DFT results

Calculations on the reaction Ta-N + HF → Ta-F + H-N of one molecule with one Ta-N bond in amorphous Ta3N5 (at one 1.96 Å bond picked for a low transition state, with the attacked Ta bonded to 5 N, and the leaving N to 3 Ta at angles of 98° and 151° to the bond, in the product) with r2SCAN+rVV10 (remark: a learned potential made the glass; other bonds change too; the molecule falls apart with no barrier; the attacked bond doesn't fully break) yield a Bader effective charge of the Ta being attacked of 2.68 e, a Bader effective charge of the departing N atom of -1.50 e, a QTAIM charge of the molecule's F atom of -0.76 e and a Bader effective charge of the H atom that undergoes transfer of 0.42 e.
Calculations on the reaction Ta-O + NH3 → Ta-NH2 + H-O of one molecule with one Ta-O bond in glassy Ta2O5 (after reaction at a single typical 2.13 Å bond, target Ta originally 6-fold coordinated by O, leaving O 3-fold by Ta at 98° and 147° to the bond) with r2SCAN+rVV10 (remark: a learned potential made the glass; other bonds change too; the attacked bond doesn't fully break) yield a Bader effective charge of the Ta being attacked of 2.90 e, a Bader effective charge of the departing O atom of -1.34 e, a QTAIM charge of the molecule's N atom of -1.36 e and a Bader effective charge of the H atom that undergoes transfer of 0.65 e.